Simulation summary

Within HSE06, interstitial Cu in hexagonal gallium nitride (in its lowest form at each charge) (remark: not checked against measurements) is found to have a relaxation volume ΔV_rel of the +1 charge state, Fermi energy at the valence band edge of 10.9 Å3, a relaxation volume in charge state +1 with the Fermi level at the conduction band minimum of 17.0 Å3, a sensitivity of the defect formation energy to biaxial tensile strain in the (001) plane, charge state +1, electron chemical potential at the VBM of -239 meV/% and a dE_f/dε (uniaxial stress ∥ [100], tensile ε > 0, q = +1, E_F = E_VBM) of -81 meV/%.
Within HSE06, an O vacancy in cuprite (copper(I) oxide) (in its lowest form at each charge) (remark: not checked against measurements) is found to have a relaxation volume in charge state 0 of -18.2 Å3, a dE_f/dε for biaxial strain in the (001) plane, tension positive, q = 0 of 39 meV/% and a formation energy change per unit tensile strain under [110] uniaxial stress, defect charge 0 of 13 meV/%.
The P–vacancy complex (P_Si–V_C) in 4H-silicon carbide (in its lowest form at each charge) was studied in r2SCAN (remark: not checked against measurements), where its relaxation volume in charge state 0 equals -2.0 Å3, its dE_f/dε for biaxial strain in the (001) plane, tension positive, q = 0 equals 232 meV/%, its strain sensitivity of the defect formation energy under [100] uniaxial tensile stress, signed minimum over orientations (q = 0) equals 44 meV/% and its strain derivative of the defect formation energy for uniaxial stress along [100] (tensile strain positive), charge state 0, maximum over defect orientations equals 191 meV/%.
Within r2SCAN, a Ti vacancy in TiSi2 (titanium disilicide) in Fddd (with a the shortest axis and c the longest) is found to have a defect relaxation volume (192-site supercell) of -3.6 Å3 and a distance from the vacancy to the nearest Si atom of 2.42 angstrom.
Within r2SCAN, one H atom captured by the N monovacancy in HfN (hafnium nitride) in Fm-3m (H next to 6 Hf) (remark: rough, from a coarse k-mesh) is found to have a relaxation volume ΔV_rel of -0.1 Å3.
Al at the Sc position in cubic scandia (in its lowest form at each charge) was studied in HSE06 (remark: not checked against measurements), where its relaxation volume ΔV_rel of the -1 charge state, Fermi energy at the valence band edge equals -5.3 Å3 and its relaxation volume in charge state -1 with the Fermi level at the conduction band minimum equals -6.6 Å3.
Within r2SCAN, interstitial H in Ti2AlC in P63/mmc (another low site, H next to 3 Al and 2 Ti, 1.76 Å from the nearest ideal Al site) (remark: rough, from a coarse k-mesh) is found to have a relaxation volume ΔV_rel of -1.5 Å3.
A substitutional Zr impurity in Ru (ruthenium) in P6_3/mmc was studied in r2SCAN, where its defect relaxation volume (216-site supercell) equals 7.2 Å3, its minimum interatomic distance between the defect atom and Ru equals 2.71 angstrom and its net atomic charge of the Zr defect atom from Bader analysis equals 1.57 e.
Interstitial C in Pt (platinum) in Fm-3m (most stable site, C next to 4 Pt) was studied in r2SCAN (remark: run without spin, though r2SCAN would give the crystal moments; rough, from a coarse k-mesh), where its relaxation volume ΔV_rel equals 12.1 Å3.
Interstitial B in ZrSi2 (zirconium disilicide) in Cmcm was studied in r2SCAN, where its defect relaxation volume (216-site supercell) equals 3.5 Å3, its minimum interatomic distance between the defect atom and Si equals 1.99 angstrom and its net atomic charge of the B defect atom from Bader analysis equals -1.48 e.
Interstitial Mg in monoclinic ZrO2 in P21/c (in the lowest form on its migration path) was studied in HSE06 (remark: a rival form or path lies close; not checked against measurements), where its relaxation volume ΔV_rel of the +2 charge state, Fermi energy at the valence band edge equals 7.4 Å3 and its relaxation volume in charge state +2 with the Fermi level at the conduction band minimum equals 6.3 Å3.
The vacancy–H complex (V_As–H_i) in zincblende aluminum arsenide (in its lowest form at each charge) was studied in HSE06 (remark: not checked against measurements), where its relaxation volume ΔV_rel of the -1 charge state, Fermi energy at the valence band edge equals -18.1 Å3, its relaxation volume in charge state -1 with the Fermi level at the conduction band minimum equals -14.8 Å3, its biaxial strain coefficient of the defect formation energy ((001) plane, tensile positive), lowest value over all orientations, charge state -1, Fermi energy at the valence-band edge equals 89 meV/%, its maximum dE_f/dε over defect orientations for biaxial tensile strain in the (001) plane, q = -1, E_F at the VBM equals 90 meV/%, its minimum ∂E_form/∂ε over orientations, uniaxial tension along [110] with lateral relaxation, charge state -1, Fermi level at E_v equals -29 meV/% and its max. dE_f/dε over orientations (uniaxial stress ∥ [110], tensile ε > 0, q = -1, E_F = E_VBM) equals 117 meV/%.
Within r2SCAN, Pb at the Hf position in monoclinic hafnia (in its lowest form at each charge) (remark: not checked against measurements) is found to have a relaxation volume in charge state 0 of 4.7 Å3, a dE_f/dε for biaxial strain in the (001) plane, tension positive, q = 0 of -74 meV/% and a formation energy change per unit tensile strain under [100] uniaxial stress, defect charge 0 of -22 meV/%.
Within DD-r2SCAN, Ge at the As position in zincblende gallium arsenide in F-43m (in its lowest form at each charge) is found to have a relaxation volume ΔV_rel of the -1 charge state, Fermi energy at the valence band edge of 1.5 Å3, a relaxation volume in charge state -1 with the Fermi level at the conduction band minimum of -16.8 Å3, a sensitivity of the defect formation energy to biaxial tensile strain in the (001) plane, charge state -1, electron chemical potential at the VBM of -8 meV/% and a dE_f/dε (uniaxial stress ∥ [110], tensile ε > 0, q = -1, E_F = E_VBM) of -4 meV/%.
Within HSE06, N at the O position in tetragonal germania (in its lowest form at each charge) (remark: not checked against measurements) is found to have a relaxation volume ΔV_rel of the -1 charge state, Fermi energy at the valence band edge of 3.0 Å3, a relaxation volume in charge state -1 with the Fermi level at the conduction band minimum of -5.5 Å3, a sensitivity of the defect formation energy to biaxial tensile strain in the (001) plane, charge state -1, electron chemical potential at the VBM of -58 meV/% and a dE_f/dε (uniaxial stress ∥ [100], tensile ε > 0, q = -1, E_F = E_VBM) of -16 meV/%.
Substitutional B on the Al site at the (111) intrinsic stacking fault in AlSb (aluminum antimonide) in F-43m (charge 0) was studied in r2SCAN (VASP), where its relaxation volume far from the fault equals -25.9 Å3.